Calculated properties

Si-I, In–Ga defect pair (In_Si–Ga_Si), net spin 0 μB at charge 0 and 1 μB at charge -1 by HSE06 (remark: such values missed their lab check) → emission width at 0 K (electron capture at charge 0) 0.15 eV, emission width at 0 K (hole capture at charge -1) 0.13 eV
β-SiC, vacant C site (Va_C), net spin 1 μB at charge +1 and 0 μB at charge 0 by HISS (remark: a lower electronic state was found; such values missed their lab check) → emission width at 0 K (hole capture at charge 0) 0.46 eV
wurtzite AlN, vacancy–B defect pair (Va_N–B_Al), net spin 1 μB at charge +2 and 0 μB at charge +1 by HISS (remark: such values missed their lab check) → emission width at 0 K (electron capture at charge +2) 0.58 eV, emission width at 0 K (hole capture at charge +1) 0.58 eV
m-HfO2, vacancy–Al defect pair (Va_O–Al_Hf), on the O site with 3 Hf neighbours at a mean 2.08 Å, net spin 0 μB at charge +1 and 1 μB at charge 0 by HISS (remark: the host also self-traps holes; such values missed their lab check) → emission width at 0 K (hole capture at charge 0) 0.52 eV